| Formula | System | Method | q_Hirshfeld(Mo) [e] | Hirshfeld charge on each methylcyclopentadienyl ligand [e] | Hirshfeld spin on Mo | Hirshfeld spin population on each methylcyclopentadienyl ligand |
|---|---|---|---|---|---|---|
| gaseous Mo(MeCp)2⁺ | quartet, cation of: bis(methylcyclopentadienyl)molybdenum | ωB97X-D3(BJ) | 0.60 | 0.20 | 2.59 | 0.21 |